Within transition-state theory on ωB97M-V//r2SCAN+rVV10, the reaction [C2H5O]* + MoO2Cl2 → Cl* + [C2H5O]MoO2Cl at a full inhibitor layer of ethanol (bound by EtOH + OH* → C2H5O* + H2O; 4.1 per nm²), less one molecule per cell, on amorphous TiO2 with 4.1 OH per nm² (1.46 nm² cell, gas at 10 Pa) (remark: not checked against measurements; in the adsorbed product the ligand only bridges to the surface; one patch of a glass that a learned potential made; with estimated vibrations) is found to have a Arrhenius activation energy of desorption of the gaseous product (400 °C) of 1.53 eV and a log10 of the rate constant of desorption of the gaseous product in s⁻¹ (400 °C) of 7.6. Within r2SCAN+rVV10, the reaction GeH3C4H9(g) → GeH2C4H9* + H* (dissociative adsorption) at the two atoms of one dimer (bare Si and bare Si) on otherwise H-covered Si(001)-2×1 (2.36 nm² cell) is found to have a length of the new Ge-Si bond in the product of 2.39 Å and a length of the new H-Si bond in the product of 1.49 Å. Si–O bond cleavage in SiF3-OSiH3 (a cluster model of SiO2) by aqueous F⁻ in the presence of NH4⁺ (3 further explicit waters, etchant at 1 mol/L, its parts already together, associative path) was studied in ωB97M-V/SMD//B3LYP-D4 (remark: this method missed its lab check; no saddle was found, so a constrained structure stands in for it), where its electronic energy of the first transition state relative to the separated reactants (Si-F forms) equals -33.7 kJ/mol. the reaction H2O* + O* → 2 OH* on Mo/N-terminated β-Mo2N(001) was studied in optB88-vdW//rev-vdW-DF2 (remark: not checked against measurements), where its reaction energy (each species adsorbed separately) equals -0.32 eV. Within LAK with a full core hole on r2SCAN geometries, an O atom (neighbours In at 2.15 Å (which has 3 O), In at 2.17 Å (5 O), In at 2.19 Å (5 O), In at 2.37 Å (6 O); 2.45 Å from the defect) at an O vacancy (charge 0; the missing O was bonded to 3 In; nearest metals In at 1.5 Å, In at 1.9 Å, In at 2.6 Å, In at 3.0 Å and In at 3.5 Å) in amorphous In-Ga-Zn-O (In:Ga:Zn = 10:1:1) (remark: such values missed their lab check; a learned potential made the glass) is found to have a shift of the onset of the O K-edge absorption (relative to the same atom without the defect) of -0.29 eV and a shift of the centroid of the O K-edge absorption (relative to the same atom without the defect) of -0.60 eV. the gas-phase abstraction reaction of O atoms with SiH(CH3)3 to give SiH(CH2)(CH3)2 and OH was studied in ωB97X-D3(BJ), where its C-H distance (reacting bond in the first reactant) equals 1.10 Å, its C-H Mayer bond order (reacting bond in the first reactant) equals 0.93 and its Hirshfeld charge on the C at the reaction site in the first reactant equals -0.24 e. An O atom (in O2; bonded to O, and to C of the surface; accepting an H bond from O) of reacted O2 (turned into CH3O2 (with CH3 from the slab, on Si)) on α-cristobalite SiO2(101) with 2.4 OSiMe3 and 2.4 OH per nm² (coverage 0.61 per nm²) was studied in r2SCAN on r2SCAN+rVV10 geometries (remark: one of several forms of this termination; other products may be lower), where its Bader charge of O (ground state) equals -0.62 e. The band of the Ge-H stretch of GeH bonded to three Ge (2 modes per cell) at the reacting site after the step SiH4(g) → SiH3* + H* (at two bonded surface atoms (bare Ge and bare Ge)) on otherwise H-covered Ge(110) (1.4 nm² cell) was studied in rev-vdW-DF2 (remark: the product may have lower forms), where its mean length of the stretching bonds equals 1.560 Å. a short-circuited ZrN(111)/GaN(0001)/ZrN(111) capacitor with a wurtzite film and N-terminated electrodes (8 cation planes thick, rock-salt ZrN strained to fit the film, abrupt single-domain model, at the interface that the polarization points away from) was studied in r2SCAN+rVV10 (remark: not checked against measurements), where its areal density of contacts from the film's N to the electrode's N equals 11.4 per nm², its shortest length of contacts from the film's N to the electrode's N equals 1.50 Å and its mean length of contacts from the film's N to the electrode's N equals 1.50 Å. Within r2SCAN+rVV10, the reaction Mo(CO)6 → Mo(CO)5* + CO* at a full inhibitor layer of 1,2,4-triazole (bound by triazole → C2H3N3*; 2.7 per nm²), less one molecule per cell, on W(110) (clean surface) (1.48 nm² cell) (remark: an unconfirmed saddle) is found to have a Bader charge of the reacting Mo atom at the transition state of 1.28 e and a Bader charge of the reacting C atom at the transition state of 0.44 e. flake-C13 adsorbed on Ru(10-15) (flake-C13: three fused rings of six bare carbon atoms, around one that they share) was studied in rev-vdW-DF2, where its net Bader charge on the adsorbate equals -2.58 e, its work function change on adsorption (one adsorbate per 1.69 nm²) equals 0.26 eV and its highest harmonic wavenumber of the adsorbate equals 1280 cm-1. An O atom (bonded to 2 In and 1 Ga; 3.96 Å from the defect) at an O vacancy (charge 0; the missing O was bonded to 1 In and 2 Ga; nearest metals Ga at 1.3 Å, Ga at 1.6 Å, In at 2.2 Å, In at 3.4 Å and Ga at 3.4 Å) in amorphous In-Ga-Zn oxide (In:Ga:Zn = 1:4:1) was studied in LAK on r2SCAN geometries (remark: such values missed their lab check; a learned potential made the glass), where its quadrupole coupling C_Q of ¹⁷O equals 4.19 MHz.